DFT (r2SCAN) run on V_O with added F near the a-ZrO2/a-Al2O3 interface, 0.1 Å into the amorphous Al2O3 from interface 1 (remark: one site in one model; not checked against measurements) finished: binding energy of F relative to interstitial F at 5.5 Å into the amorphous Al2O3, positive for bound, EF at the a-ZrO2 CBM = 0.63 eV